With OFR2, we obtain for ordered Mo₀.₅W₀.₅Te₂ in Pmn2₁, orthorhombic (remark: doubtful: it includes the strain energy of another functional's geometry) an energy of mixing from MoTe2 and WTe2 in the P21/m structure of -0.332 meV/atom.